Computed values

ordered Pd3In0.75Al0.25 (P4/mmm, tetragonal) by r2SCAN => closest Pd–Al contact distance 2.71 Å, nearest-neighbour Pd–Pd distance 2.71 Å, closest Pd–In contact distance 2.82 Å
K2CrBr6 (potassium chromium bromide) (Fm-3m, cubic) by r2SCAN+U+rVV10 => closest Cr–Br contact distance 2.49 Å, closest K–Br contact distance 3.59 Å
Ca1 N1 Sb1 Sr2 (P4/mmm, tetragonal) by r2SCAN+rVV10 => closest Ca–N contact distance 2.43 Å, closest Sr–N contact distance 2.58 Å, closest Sr–Sb contact distance 3.55 Å
C14H10O5 (C2/c, monoclinic) by r2SCAN+rVV10 => closest H–O contact distance 1.02 Å, closest C–H contact distance 1.08 Å, closest C–O contact distance 1.24 Å, nearest-neighbour C–C distance 1.38 Å